hexagonal Zr₅MnSb₃ in P6₃/mcm, no. 193, W substituting for Zr (W_Zr) (8-fold site), 1/20 substitution
functional: MACE-MPA-0 (machine-learned potential)
substitution energy: 2.23 eV

cubic Mg₁₅CuPb₈ in F4̄3m, no. 216
functional: DFT-HSE06
density of states within about 0.4 eV of the Fermi level: 0.125 states/eV per atom